First-principles data

| Formula | Space group | System | Theory | Result | experimental value |
|---|---|---|---|---|---|
| MoReS2Te2 | P3m1 | [0001] axis strained uniaxially by -0.8% | PBE+D3(BJ) | lattice constant a 3.286 angstrom; c-axis lattice parameter 12.77 angstrom; crystallographic density Dx 8.364 g/cm3; average distance from each atom to its closest neighbor 2.504 angstrom; minimum first-shell distance around Re 2.361 angstrom; distance from rhenium to the furthest atom in its first coordination sphere 2.361 angstrom | - |
| MnZnSe2 | C2/m | +1% biaxial strain in the (001) plane | PBEsol | lattice constant a 6.625 angstrom; lattice parameter b 3.800 angstrom; c-axis lattice parameter 5.978 angstrom; crystallographic density Dx 6.140 g/cm3; average distance from each atom to its closest neighbor 2.656 angstrom; minimum first-shell distance around Zn 2.655 angstrom | unstrained Zn0.5Mn0.5Se (alloy, wurtzite, P63mc): density = 4.7869 g/cm³ (X-ray density, X-ray diffraction) |
| YLuSi2O7 | C2 | -1.6% uniaxial strain along [001] | r2SCAN | lattice constant a 6.855 angstrom; lattice parameter b 8.978 angstrom; c-axis lattice parameter 4.657 angstrom; crystallographic density Dx 5.115 g/cm3; average distance from each atom to its closest neighbor 1.736 angstrom; minimum first-shell distance around Y 2.241 angstrom | - |
| ordered Sn0.125Si0.375Ge0.5 | Amm2 | -3% (010) biaxial strain | PBE | lattice constant a 3.942 angstrom; lattice parameter b 8.284 angstrom; c-axis lattice parameter 11.17 angstrom; crystallographic density Dx 4.493 g/cm3; average distance from each atom to its closest neighbor 2.421 angstrom; minimum first-shell distance around Ge 2.389 angstrom | - |
| SnSi2O6 | C222 | at a pressure of 3 GPa | PBEsol | lattice constant a 5.189 angstrom; lattice parameter b 9.310 angstrom; c-axis lattice parameter 5.835 angstrom; crystallographic density Dx 3.191 g/cm3; average distance from each atom to its closest neighbor 1.645 angstrom | - |
| Al2AsPO8 | P222 | -1.6% (100) biaxial strain | PBE+D3(BJ) | lattice constant a 4.807 angstrom; lattice parameter b 4.971 angstrom; c-axis lattice parameter 7.123 angstrom; crystallographic density Dx 2.808 g/cm3; average distance from each atom to its closest neighbor 1.681 angstrom; minimum first-shell distance around P 1.571 angstrom | - |
| HfTi2VO8 | P-4m2 | +2.4% (001) biaxial strain | PBEsol | lattice constant a 3.902 angstrom; c-axis lattice parameter 9.403 angstrom; crystallographic density Dx 5.256 g/cm3; average distance from each atom to its closest neighbor 1.951 angstrom; minimum first-shell distance around V 1.895 angstrom; distance from vanadium to the furthest atom in its first coordination sphere 1.968 angstrom | - |
| trigonal Te | P3121 | - | PBE+D3(BJ) | lattice constant a 4.296 angstrom; c-axis lattice parameter 5.955 angstrom; crystallographic density Dx 6.676 g/cm3 | a = 4.457, c = 5.927 Å (trigonal (A8)), density = 6.24 g/cm³ (hexagonal-rhombohedral, metallic) |